1. Si(100)-(2×1):H with one H on each dimer atom, etch step (*Ge)2(*GeH)SiF + HF(g) → (*Ge)2SiF2 + *GeH2 (HF breaking the Si-Ge dimer bond; Ge in place of three of the site's Si neighbours), 1.18 nm² surface cell: HSE06-D3(BJ)//r2SCAN+rVV10 (remark: r2SCAN+rVV10 missed its lab check on barriers) intrinsic barrier from the adsorbed state 1.43 eV, energy of the transition state relative to the isolated reactants 1.17 eV, Ea,rev 2.42 eV